Simulation summary

Formula	Case	Functional	Remark	Result
gaseous RuH2(PF3)2	name: dihydridobis(trifluorophosphine)ruthenium	binary-encounter-Bethe (BEB) theory on G0W0 levels//ωB97X-D3(BJ)	not checked against measurements	total electron-impact ionization cross section at 10 eV 0.211 Å²; total electron-impact ionization cross section at 12 eV 0.847 Å²; total electron-impact ionization cross section at 15 eV 2.34 Å²; total electron-impact ionization cross section at 20 eV 5.40 Å²; total electron-impact ionization cross section at 30 eV 11.1 Å²; total electron-impact ionization cross section at 50 eV 16.5 Å²
Sn-doped monoclinic ZrO2 (P21/c) with 6.25% of cation sites substituted	polar-phase (001) in-plane lattice, ε_∥ = -2%, this phase in its lowest-energy epitaxial orientation, single quasirandom Zr30Sn2O64 supercell	r²SCAN	not checked against measurements	shortest pseudocubic lattice parameter 4.966 Å; middle pseudocubic lattice parameter 5.191 Å; longest pseudocubic lattice parameter 5.398 Å
gaseous Zr(OEt)4	name: tetraethoxozirconium	G0W0@ωB97X-D3(BJ)//ωB97X-D3(BJ)	not checked against measurements	binding energy of the occupied level numbered 1 from the HOMO, degenerate sets counted once 9.7 eV; binding energy of the occupied level numbered 2 from the HOMO, degenerate sets counted once 10.3 eV; binding energy of the occupied level numbered 3 from the HOMO, degenerate sets counted once 10.9 eV; binding energy of the occupied level numbered 4 from the HOMO, degenerate sets counted once 10.9 eV; binding energy of the occupied level numbered 5 from the HOMO, degenerate sets counted once 13.1 eV; binding energy of the occupied level numbered 6 from the HOMO, degenerate sets counted once 13.5 eV
a-Ga-Zn-O (cation ratio Ga:Zn = 1:2)	O atom (bonded to 1 Ga and 2 Zn; 2.72 Å from the defect) at interstitial H (charge +1; as a hydroxyl; nearest metals Ga at 2.3 Å, Zn at 2.4 Å, Ga at 2.4 Å, Ga at 2.6 Å and Zn at 2.7 Å)	HSE06 on r2SCAN geometries	such values missed their lab check; a learned potential made the glass	oxygen-17 quadrupolar coupling C_Q 3.44 MHz